Calculated properties

According to PBEsol, Föppl-structure LiO (+1% strain along the [11-20] axis, no transverse cell relaxation) has an electron effective mass of 0.90 mₑ.

At the r²SCAN level, Mg4HfZrO8 in C2/m, #12 (constrained to the Mg4HfTiO8 lattice) shows an electron effective mass of 1.06 mₑ.